First-principles data

pristine ruthenium (0001) substrate, surface Ru atom (bonded to 9 Ru, and to S of the adsorbate; level with the adsorbate-free surface's top heavy atom; one of 3 alike) beside reacted COS (split into CO (on Ru) and S (on Ru)), θ = 0.99 nm⁻² | r2SCAN+rVV10 (remark: other products may be lower) | shortest Ru-Ru bond distance: 2.59 Å | length of the longest ruthenium–ruthenium bond: 2.86 Å | d(Ru–S_ads): 2.30 Å